## Mo vacancy–H adatom complex in freestanding monolayer 2H-MoSe2
hybrid DFT (HSE06) results
remark: such sites, shapes and spins missed their lab check
elevation of the hydrogen atom above the sheet's outer plane of atoms with charge 0: 1.20 angstrom
Q_B(H) at q = 0: -0.09 e
H–Se bond length to the nearest neighbor (q = -1): 1.49 angstrom
elevation of the hydrogen atom above the sheet's outer plane of atoms with charge -1: 1.16 angstrom
Q_B(H) at q = -1: -0.10 e
H–Se bond length to the nearest neighbor (q = -2): 1.49 angstrom

## SiH2I2 adsorbed on bare Si(100), with buckled dimers (p(2×2)), coverage 0.85 per nm², intact
r2SCAN+rVV10 results
remark: at best metastable, as a reacted form is lower in r2SCAN+rVV10
E_def,surf: 0.12 eV
E_def(adsorbate): 0.05 eV
interaction energy of the deformed adsorbate and surface: -0.99 eV
change in nonlocal dispersion energy on adsorption: -0.35 eV
zero-point energy change upon adsorption (ΔZPE): 0.00 eV
highest normal-mode wavenumber of the adsorbate in the harmonic approximation: 2293 1/cm

## solid Fe(C8H7F3NOS)2(OtBu) (C8H7F3NOS has SMILES Cc1nc(C=C([O-])C(F)(F)F)sc1C), molecular crystal, space group P-1, 2 formula units per primitive cell
r2SCAN+rVV10//rev-vdW-DF2 results
remark: the same calculation in rev-vdW-DF2 missed its lab check on differences between like compounds
vibrationless sublimation energy Δ_subE at 0 K: 196.7 kJ mol⁻¹
molar enthalpy of sublimation at T = 298 K, taken as the electronic sublimation energy minus 2RT: 191.8 kJ mol⁻¹

## the gas-phase dissociative ionization e⁻ + AlH2(tBu) → AlH(tBu) + H⁺ + 2 e⁻
B2GP-PLYP-D3(BJ)//ωB97X-D3(BJ) results
remark: not checked against measurements
thermochemical threshold E_th(0 K): 17.05 eV

## AlMe2Cl adsorbed on amorphous HfO2 with 6.7 F per nm², coverage 0.84 per nm², intact
r2SCAN+rVV10 results
remark: not checked against measurements; one small patch, and a learned potential made the glass; the surface is metastable, as it has a lower form
binding energy relative to ½ (Me2AlCl)2 in the gas phase (negative = more stable than the free molecule): -1.31 eV

## polar orthorhombic Pca2_1 phase of HfO2 with 12.5% of its cations replaced by Al clustered on neighbouring sites and 3.12% of its O sites vacant for charge compensation, stress-free, Hf28Al4O62 cell, uniform polarization reversal through the tetragonal structure
DFT (PBEsol) results
remark: not checked against measurements; the tetragonal structure is distorted
ferroelectric switching barrier: 55.0 meV per formula unit
ΔE(reversed − initial), same dopant site occupancy: 43.9 meV per formula unit
spontaneous polarisation along c, taken as half the switched charge: 40.8 μC cm⁻²

## clean Mo(110) surface, reaction Hf(NMe2)4 → Hf(NMe2)3* + NMe2* (Hf(NMe2)4 = tetrakis(dimethylamido)hafnium) at a full inhibitor layer of butanal (bound by butanal → C4H7O* + ½ H2; 5.9 per nm²), 1.54 nm² cell, gas at 10 Pa
transition-state theory on rev-vdW-DF2//r2SCAN+rVV10 results
remark: not checked against measurements; from a constrained structure, not a true saddle; the final products' energy is unknown; with estimated vibrations
log10 of the site-normalised net rate (s⁻¹) at 150 °C, parallel reactions not considered: -71.6
log10 of the site-normalised net rate (s⁻¹) at 250 °C, parallel reactions not considered: -59.1
log10 of the site-normalised net rate (s⁻¹) at 350 °C, parallel reactions not considered: -50.6

## MoP in P-6m2, free-standing 0.59 nm diameter [0001] nanowire, 6 atoms per repeat, as Mo3P3
DFT (r2SCAN) results
remark: this method missed its lab check on elements' work functions
electron work function: 4.15 eV

## rutile (TiO2), gallium-for-titanium substitution (Ga_Ti), charge 0, spin 1/2, about C1 symmetry, nucleus: Ti with 6 O at 1.81 to 2.14 Å, 2.14 Å from the atom with the most spin
hybrid DFT (HSE06) results
smallest-magnitude principal value of the ⁴⁷Ti hyperfine tensor: 2.56 MHz
⁴⁷Ti hyperfine matrix eigenvalue with the second-largest absolute value: 2.93 MHz
⁴⁷Ti hyperfine matrix eigenvalue with the largest absolute value: 3.25 MHz
core contribution to A_iso(⁴⁷Ti): -0.79 MHz

## cubic AlIr in Pm-3m, No. 221, V_Al–P complex, P next to 8 Ir and 6 Al
DFT (r2SCAN) results
remark: the real crystal is probably full of vacancies, unlike this ideal one; rough, from a coarse k-mesh
V_rel: 1.7 Å^3

## OH-terminated amorphous Al2O3 (7.2 OH nm⁻²), reaction O-H* + MoO2Cl2 → O-MoO2Cl* + HCl at a full inhibitor layer of hexafluoroacetylacetone (enol) (bound by Hhfac + OH* → C5HO2F6* + H2O; 2.7 per nm²), 1.11 nm² cell, gas at 10 Pa
transition-state theory on r2SCAN+rVV10 results
remark: not checked against measurements; one patch of a glass that a learned potential made; the slab has a lower form; with estimated vibrations
log10 of the site-normalised net rate (s⁻¹) at 250 °C, parallel reactions not considered: -7.5
log10 of the site-normalised net rate (s⁻¹) at 400 °C, parallel reactions not considered: -6.1
log10 of the site-normalised net rate (s⁻¹) at 550 °C, parallel reactions not considered: -5.1

## amorphous Ga-Zn mixed oxide with a molar Ga-to-Zn ratio of 2:1, Ga atom (bonded to 4 O; 3.02 Å from the defect) at interstitial H (charge -1; as a hydroxyl; nearest metals Ga at 2.4 Å, Zn at 2.4 Å, Ga at 2.7 Å, Ga at 2.9 Å and Ga at 2.9 Å)
DFT (r2SCAN) results
remark: such values missed their lab check; a learned potential made the glass; metals trap two of the electrons, and in HSE06 such forms are almost never as stable as charge +1; includes a lasting rearrangement of the glass
⁷¹Ga C_Q: 10.7 MHz
asymmetry parameter η of the electric field gradient tensor: 0.79

## OH-terminated amorphous SiO2 (4.1 OH nm⁻²), reaction Al(iBu)3 → AlC8H18* + C4H9* (Al(iBu)3 = triisobutylaluminium), 1.45 nm² cell
rev-vdW-DF2//r2SCAN+rVV10 results
remark: r2SCAN+rVV10 missed its lab check on barriers; one patch of a glass that a learned potential made; the slab has a lower form
E_TS − E_IS, with the adsorbed state as initial state (IS): 1.19 eV
E_TS relative to the separated reactants: -0.11 eV

## fcc Ir(100) with one surface Ir vacancy per cell, 118 Å² surface cell
LAK + Boltzmann transport results
remark: the same calculation in r2SCAN missed its lab check
diffusivity of surface scattering, 1 - p (0 if perfectly specular): 0.529
surface-scattering contribution to the resistivity–thickness product per surface, thick-film limit: 3.97 μΩ cm nm
cross section for diffuse scattering per defect: 31.1 Å²
Δ(ρt)/n_d with n_d in nm⁻² (clean surface as reference): 2.34 μΩ cm nm

## cubic CoSi2 in Fm-3m, No. 225, fluorite-type structure, in tension along [210], other stresses relaxed
DFT (r2SCAN) results
initial modulus of elasticity: 184 GPa

## low-density a-InGaZnO4 (ρ = 5.24 g/cm³), In atom (neighbours O at 2.10, 2.14, 2.15 and 2.24 Å; nearest metal Zn at 3.09 Å; 2.32 Å from the defect) with the most spin in its sphere at an O vacancy (charge +1; the missing O was bonded to 1 In, 1 Ga and 1 Zn; nearest metals In at 2.3 Å, Zn at 2.6 Å, Zn at 2.8 Å, Ga at 2.9 Å and In at 3.1 Å)
HSE06 on r2SCAN geometries results
remark: a learned potential made the glass; it may ionize in a larger cell; this form is never the stable one in HSE06
s-like net spin within the atom's PAW radius: 0.204 electrons
p component of the local spin magnetization in the PAW sphere: 0.068 electrons
spin-up minus spin-down d occupation in the atom's PAW sphere: 0.004 electrons